[EAM (force field)] TaPt (space group P4/nmm) (remark: doubtful: it relaxed to a cell whose proportions differ from the given one's by over 8%): bulk modulus = 191 GPa
[PET-OMat-S (machine-learned potential)] monoclinic Ag4Ni5 (space group C2/m): bulk modulus = 127 GPa